Simulation summary

SCAN run on ordered Sb2S1.5Se1.5, ultrathin sheet, +2% biaxial strain in its plane finished: computed energy band gap = 1.1 eV
MS2 run on rhombohedral MgPb3Se2Te2 [R3m, #160], -3% biaxial strain in the (10-10) plane, other dimensions held finished: computed energy band gap = 0.4 eV
SOGGA11 run on tetragonal SnCd3Se4 [I4/mmm, #139], -3% biaxial strain in the (001) plane, other dimensions held finished: computed energy band gap = 0.0 eV
HSE06 run on monoclinic RhMnNi2Se8 [C2/m, #12], at 4 GPa (remark: not the ground state) finished: computed energy band gap = 0.0 eV
r2SCAN+D3(BJ) run on monoclinic InGa2Se4 [Pm, #6], on the lattice of InGa2S4 finished: computed energy band gap = 0.0 eV
r2SCAN run on MgZrF6 [P4/mmm], P4/mmm order with 33% unlike pairs finished: computed energy band gap = 0.3 eV
HSE12s run on rhombohedral LiBi2NbO6 [R3, #146], R3 order with 67% unlike pairs (remark: doubtful: a label or description may not fit the structure that was computed) finished: computed energy band gap = 3.7 eV
HISS run on orthorhombic ZrPd6Ga [Amm2, #38] finished: computed energy band gap = 0.0 eV
r2SCAN run on monoclinic Hf2TeOH2Br2 [Pm, #6] finished: computed energy band gap = 1.5 eV
HSE06 run on hexagonal EuCu2Al3 [P6/mmm, #191] finished: computed energy band gap = 0.0 eV
MN12-L run on Ta2Ir [I4/mmm], -1% uniaxial strain along [001] finished: computed energy band gap = 0.0 eV
rev-vdW-DF2 run on WV2MoSe8 [Cm], -1.6% biaxial strain in the (100) plane finished: computed energy band gap = 0.0 eV